First-principles data

Calculations on Ga on Si's site next to interstitial H in diamond cubic Si (space group Fd-3m) (charge 0, Cs symmetry, local vibrational mode: the 2nd highest of 2) with DFT (r2SCAN) (remark: less sure, as it changed much in a smaller cell) yield a harmonic wavenumber of 528 cm-1.
Calculations on Si on Hf's site next to a vacancy of Hf in monoclinic HfO2 (space group P21/c) (charge -4, C1 symmetry, local vibrational mode: the 2nd highest of 3, mainly a stretch of O-Si) with HSE06 at r2SCAN's lattice (remark: its lab check passed, but had no case like this) yield a harmonic wavenumber of 1041 cm-1.
With DFT-PBEsol, we obtain for the band of the Si-O stretch of OH bonded to Si (mixed with the bend of OH bonded to Si; motion of the slab's own bonds; 3 modes per cell) at the reacting site before the step O-H* + Mo(NtBu)2(NMe2)2 → O-Mo(NtBu)2(NMe2)* + HNMe2 on (101) surface of α-cristobalite SiO₂ with 4.9 Q³ silanols/nm² (1.6 nm² supercell) (remark: such values missed their lab check in r2SCAN+rVV10) a harmonic wavenumber (intensity-weighted mean) of 894 cm-1.
With r2SCAN+rVV10, we obtain for the band of the rock of CH3 bonded to Si (the 2nd highest in wavenumber of 3 such; 2 modes per cell) at the reacting site after the step Si-H* + SiMe3(NMe2) → Si-SiMe3* + HNMe2 on 4H-SiC(0001):H (1 H per top Si) (1.0 nm² supercell) (remark: the product may have lower forms) a harmonic wavenumber (intensity-weighted mean) of 765 cm-1.
With rev-vdW-DF2, we obtain for the band of the symmetric C-H stretch of CH3 bonded to C (2 modes per cell) at the reacting site after the step O-H* + Hf(MeCp)2Me(OMe) → O-Hf(MeCp)2(OMe)* + CH4 on surface-hydroxylated α-Al₂O₃(0001) with bridge-bonded OH at an areal density of 15.3 nm⁻² (1.4 nm² supercell) (remark: such values missed their lab check in r2SCAN+rVV10; the product may have lower forms) a harmonic wavenumber (intensity-weighted mean) of 2918 cm-1.
Calculations on the complex formed by a C atom occupying a Si lattice site and a Hf atom occupying a Si lattice site in beta-trisilicon tetranitride (charge +1, C1 symmetry, local vibrational mode: the highest of 3, mainly a stretch of N-C) with RPBE at r2SCAN's lattice yield a harmonic wavenumber of 1365 cm-1.